DFT results

Task: estimate the PET-MAD, by classical dynamics result for sodium aluminum sulfate in C2/m (element: Na, temperature: 600, vacancies: 2) (remark: an upper limit).
Answer: log₁₀ Dtr of Na (or upper bound) at 600 K for a vacancy fraction of 2% on its sublattice (universal-potential MD) -7.26 cm²/s and log₁₀ of the MD-simulated 600 K Na ionic conductivity σ (Na vacancy fraction 2%, universal MLIP, may be an upper limit) -2.94 S/cm

Q: What does PET-MAD, by classical dynamics give for Na3BN2 in P2_1/c (element: Na, temperature: 600, vacancies: 2)?
A: The log₁₀ Dtr of Na (or upper bound) at 600 K for a vacancy fraction of 2% on its sublattice (universal-potential MD) is -7.27 cm²/s, the log₁₀ of the MD-simulated 600 K Na ionic conductivity σ (Na vacancy fraction 2%, universal MLIP, may be an upper limit) is -1.84 S/cm and the activation energy for Na diffusion with 2% Na vacancies from MD with a universal potential is 0.42 eV.